Simulation summary

Pd₅Ni (101) (P4/mmm, tetragonal) (7.9 Å thick) was studied in WC, where its total magnetic moment per atom equals 0.3 Bohr magnetons per atom.

Within PBEsol, neutral Sc(Zr) in Sc₂Zr₂Ag (I4/mmm, tetragonal) (cell size N_atoms = 25) is found to have a density of states within about 0.4 eV of the Fermi energy of 1.198 states/eV per atom.

Ni substituting for Pd (4-fold site) in BaPd2P2 (Cmme) (1 in 12) was studied in PBEsol, where its ΔE_sub equals 0.4 eV.

Within r²SCAN, neutral V(Th) in ThIrSi₃ (I4mm, tetragonal) (25-atom supercell, referenced to the pure elements) is found to have a formation energy E_f of 3.7 eV.

The (001) surface of Mg2LaY2 (Cmcm) (11.0 Å film) was studied in PBEsol, where its density of states within about 0.2 eV of the Fermi energy equals 1.278 states/eV per atom.

Within PET-MAD-S 1.6 (machine-learned potential), HfSn₃S₈ (R3̄m, rhombohedral) is found to have an excess enthalpy over a mechanical mixture of Fd3̄m SnS₂ and Fd3̄m HfS₂ of 29.35 meV/atom.

Se(B) (site 1 of 2) in beta-MoB₂ (R3̄m, rhombohedral) (1 out of 16) was studied in OFR2, where its density of states within about 0.4 eV of the Fermi energy equals 0.267 states/eV per atom.

Ba₂CaRuFe₂O₉ (P3̄m1, trigonal) was studied in r²SCAN+SOC, where its total magnetic moment per atom equals 0.8 Bohr magnetons per atom.

SrCaZn2O4 (Pmn21) was studied in r²SCAN, where its conduction-band effective mass equals 0.35 m_0.

Within HSE06, Sc(Cu) in chalcopyrite-type CuPN₂ (1 out of 8) (remark: doubtful: the moment doesn't fit the electron count, so bands are partly filled on this k-mesh) is found to have a theoretical maximum bandgap in the neighbourhood of the Fermi energy of 2.547 eV, a theoretical E_gap (HOMO-LUMO) of 0.000 eV, a net spin magnetization integrated over the cell of 1.75 μB and a maximum atom-resolved spin moment of 0.793 μB.

V substituting for Ta in NiTa2O6 (P42/mnm) (1 in 8) was studied in LDA, where its theoretical maximum bandgap in the neighbourhood of the Fermi energy equals 0.329 eV and its theoretical E_gap (HOMO-LUMO) equals 0.329 eV.

ordered KAuSe₀.₂₅S₁.₇₅ (Imm2, orthorhombic) was studied in MACE-MPA-0 (machine-learned potential), where its volume equals 27 A^3/atom.

CrRhAs (101̄0) (P6̄2m, hexagonal) (22.1 Å thick) was studied in AM05 (remark: not the ground state; doubtful: it includes the strain energy of another functional's geometry), where its surface energy σ equals 1.6 J/m2.

Within r²SCAN, Ba(K) in beta-KP₂SbSe₆ (P2₁, monoclinic) (1 out of 4) is found to have a ΔE_sub of -1.5 eV.

Within r²SCAN, Mo substituting for Ir in NbIr3 (Pm-3m) (1 in 24) is found to have a ΔE_sub of 1.1 eV.

P substituting for Se (site 1 of 3) in Pb4Sn3S4Se3 (Cm) (1 in 9) was studied in PBEsol (remark: doubtful), where its ΔE_sub equals 1.4 eV.

Within r²SCAN+rVV10, neutral S(Sb) (next to 3 S and 3 Te) in ordered GeSb₂S₁.₅Te₂.₅ (Cm, monoclinic) (cell size N_atoms = 42) is found to have an average outward breathing displacement of the defect's nearest neighbours of 0.135 Å and a largest atomic shift in the host crystal of 0.446 Å.

Neutral Ta(Si) (site 2 of 2) in LaSi₂TaO₈ (I4̄, tetragonal) (cell size N_atoms = 24) was studied in r²SCAN+rVV10, where its net spin magnetization integrated over the cell equals 1 μB and its maximum atom-resolved spin moment equals 0.230 μB.

Within EV93, the (100) surface of ZrNi5B2 (Immm) (8.4 Å film) is found to have a work function Φ of 3.8 eV.

Lu substituting for Nb in Nb3Se4 (P63/m) (1 in 12) was studied in optB86b-vdW, where its density of states within about 0.4 eV of the Fermi energy equals 0.388 states/eV per atom.

Within r²SCAN, Ga(Zn) (next to 1 S and 3 Se) in ordered Mg₀.₅Zn₀.₅S₀.₅Se₀.₅ (Pm, monoclinic) (dopant: Ga, 12.5%) is found to have a cell parameter a of 5.660 Å, a lattice constant b of 3.995 Å, a c lattice constant of 8.120 Å, a mean dopant–neighbour distance over the 4 closest atoms of 2.562 Å and a volumetric strain based on volume per atom of 1.162 %.

Neutral V(O) (next to 2 Ti) in Sr₄TaTi₃O₁₂ (Im3̄m, cubic) (cell size N_atoms = 40) was studied in r²SCAN, where its density of states within about 0.4 eV of the Fermi energy equals 0.250 states/eV per atom.

Mg₂PdAl (0001) (P6₃/mmc, hexagonal) (8.6 Å thick) was studied in PBEsol, where its work function Φ equals 3.0 eV.

orthorhombic CsMnO₄ (001) (4.0 Å thick) was studied in r²SCAN, where its ionization potential equals 7.5 eV.

Al(In) in delafossite CuInO₂ (1 out of 7) was studied in PBEsol, where its theoretical maximum bandgap in the neighbourhood of the Fermi energy equals 0.492 eV and its theoretical E_gap (HOMO-LUMO) equals 0.492 eV.

Within r²SCAN, neutral V(W) (site 2 of 2) in hP16-WB₃ (P6₃/mmc, hexagonal) (B-rich environment, 48 atoms per supercell) is found to have a formation energy E_f of 3.7 eV.

Within r²SCAN, ordered ScTa₀.₅Nb₀.₅Ge (001) (P4̄m2, tetragonal) (22.1 Å thick) is found to have a surface energy σ of 1.1 J/m2.

Within HSE06+D3, gamma-H4NBr (P4/nmm) is found to have a cell parameter a of 5.720 Å, a c lattice constant of 4.108 Å, a D_calc of 2.420 g/cc, a nearest-neighbor distance averaged over all atoms of 1.254 Å and a mean spacing of neighbouring layers of 4.108 Å. Experimentally, it has a = 4.034 Å (tetragonal CsCl type, below -38 C). Experimentally, H4NBr (solid, Pm-3m) has a density of 2.4314 g/cm³ (single crystal, 300 K).

Within r²SCAN, SrHfPd₂ (110) (P4/mmm, tetragonal) (7.2 Å thick) is found to have a density of states within about 0.2 eV of the Fermi energy of 0.567 states/eV per atom.

Fr₃CsCuBr₃ (Amm2, orthorhombic) was studied in PET-MAD-S 1.6 (machine-learned potential), where its bulk elastic modulus equals 10 GPa.

Within r²SCAN, a two-dimensional crystal of ordered In₀.₅Al₀.₃₇₅Ga₀.₁₂₅S₀.₇₅Se₀.₂₅ is found to have an E_form of -0.8 eV atom⁻¹.

Neutral V(Sc) in Sc₃RuCoGa₄ (P3, trigonal) (cell size N_atoms = 27) was studied in BEEF-vdW, where its density of states within about 0.4 eV of the Fermi energy equals 0.631 states/eV per atom.